Task: estimate the r2SCAN+rVV10 result for a self-standing TiO$_2$(100) film of 6 cationic layers derived from the bulk brookite structure (ε$_∥$ = -2% (biaxial), both faces clean, (hkl) in the 9.2 × 5.4 × 5.1 Å setting) (remark: not checked against measurements).
Answer: in-plane normal stress of the equally strained bulk along the 5.02 Å lattice vector (positive in tension) -5.51 GPa, bulk stress σ$_{yy}$ at the same strain (y in-plane and perpendicular to the 5.02 Å cell edge, tension positive) -6.19 GPa, absolute off-diagonal in-plane stress σ$_{xy}$ of the equally strained bulk crystal (x ∥ 5.02 Å lattice vector) 0.00 GPa, surface stress f along the 5.02 Å cell axis (f > 0 for tension) -4.37 N/m, tension-positive surface stress at right angles to the cell's 5.02 Å side -0.37 N/m and absolute off-diagonal component of the surface stress tensor, with one axis along the 5.02 Å cell edge 0.00 N/m